DFT results

| crystal | symmetry | system | functional | remark | result |
|---|---|---|---|---|---|
| CdHg₂Te₃ | I4̄m2 | (100) facet, d_slab = 9.2 Å | PET-OMAD-S (machine-learned potential) | - | surface energy 0.18 J/m² |
| Pd₄NiIn₅ | P4/mmm | - | HISS | - | calculated band gap 0.00 eV |
| In₄BN₂As₃ | Cm | - | PBEsol | - | volume 19.8 Å³ per atom |
| BaSn₂F₅I | Pmma | point defect V_F⁰ (site 2 of 3), 36-atom host supercell | AM05 | - | net spin moment of the cell 1 μB; largest spin moment on one atom 0.325 μB |
| TiHf₂NbC₄ | R3m | (112̄0) facet, d_slab = 8.0 Å | PBEsol | - | density of states within about 0.2 eV of the Fermi level 0.332 states/eV per atom |
| Cd4HgS3Te2 | Cm | As substituting for Te (next to 2 Cd and 2 Hg), 1 in 6 | PBEsol | doubtful | substitution energy 0.97 eV |
| InAl₂As₃ | Cc | (010) facet, d_slab = 12.3 Å | r²SCAN+D4 | - | surface energy 0.83 J/m² |
| Zr₃Pd₃Zn₂Al | Cm | point defect Ga_Zn, on 1 of 12 sublattice sites | PET-OMat-S (machine-learned potential) | - | substitution energy -0.53 eV |
| MgMnIn₄S₈ | R3m | point defect P_S (next to 3 In and 1 Mg), on 1 of 16 sublattice sites | SCAN+rVV10 | not the ground state | net spin moment of the cell 9 μB; largest spin moment on one atom 4.264 μB |
| NaLiCaMgBr₆ | R3 | - | MS2 | doubtful: it includes the strain energy of another functional's geometry | formation energy -1.83 eV per atom |
| Li5AuO4 | C2/m | P substituting for O, 1 in 16 | optB88-vdW | - | calculated gap between filled and empty levels 0.440 eV |
| Ta₂W₃Al₆ | Amm2 | - | PBEsol | doubtful: the cell and its end members may not have kept one structure | energy of mixing from Ta5Al6 and W5Al6 in the Cmmm structure -4.246 meV/atom |